Calculated properties

When LaKSe2 (R-3m) is calculated with HISS, the calculated E_g^dir is 3.786 eV.
We ran HSE03 on ZnRu2V (P4/mmm) (-1.5% [110] uniaxial strain) and found that its calculated VBM–CBM gap is 0.0 eV.